Calculated properties

Ta in place of one Si atom 0.5 Å below the Si-terminated tetragonal WSi2(112) surface was studied in r2SCAN+rVV10 on rescaled rev-vdW-DF2 geometries (remark: the same calculation in rev-vdW-DF2 missed its lab check on pure metals), where its substitution energy (Ta taken from solid Ta, Si returned to solid Si) equals 1.16 eV and its segregation energy (from the like site 4.4 Å deep, negative if this site is favored) equals -0.47 eV.